{"compound": "orthorhombic Mg3Au2Zn9", "space_group": "Immm, no. 71", "method": "r²SCAN", "plasma frequency [eV]": 6.18, "rms Fermi velocity [×10⁵ m/s]": 9.62, "resistivity times mean free path [×10⁻¹⁶ Ω m²]": 13.3, "lowest plasma frequency [eV]": 5.83, "highest plasma frequency [eV]": 6.79, "resistivity times mean free path along best axis [×10⁻¹⁶ Ω m²]": 11.3}